Formula & System & Method & Remark & Result \\
\hline
methylated amorphous SiO2 (a model of SiOCH), with 2.8 Si-CH3 and 1.4 OH per nm² & MoO2Br2 adsorbed, 1.45 nm² cell & r2SCAN+rVV10 & one patch of a glass that a learned potential made; the slab may have a lower form & minimum O(molecule)–H(surface) distance 1.88 Å; net Bader charge of the adsorbed molecule 0.03 e \\
amorphous InGaZnO4 of low density (5.24 g/cm³) & O atom (of a hydroxyl; neighbours In at 2.18 Å (which has 3 O), In at 2.38 Å (6 O), In at 2.42 Å (5 O); H at 0.969 Å; 0.97 Å from the defect) at interstitial H (charge -1; as a hydroxyl; nearest metals Ga at 2.6 Å, In at 2.7 Å, In at 2.7 Å, In at 2.9 Å and Zn at 3.0 Å) & LAK ΔSCF on r2SCAN geometries & a learned potential made the glass; metals trap two of the electrons, and in HSE06 such forms are almost never as stable as charge +1; includes a lasting rearrangement of the glass; without the cell's charged background, about 0.2 eV higher per unit of positive charge & O 1s chemical shift in binding energy, referenced to the average of all O sites in the defect-free film 1.13 eV \\
Al_B in free-standing monolayer h-BN & - & dielectric-dependent range-separated hybrid r2SCAN & - & thermodynamically stable charge state with the Fermi level at mid-gap 0.00 e; most positive stable charge state 0.00 e; most negative thermodynamically stable charge -1 e \\
hydroxylated monoclinic HfO2(-111), with 2.3 terminal OH and 2.3 bridging OH per nm² & O atom (bonded to Mo) of intact adsorbed MoO2Cl2, coverage 0.76 per nm² & HSE06 ΔSCF on r2SCAN+rVV10 geometries & not checked against measurements & O 1s binding energy shift relative to O bonded to Mo in gas-phase MoO2Cl2 -2.37 eV \\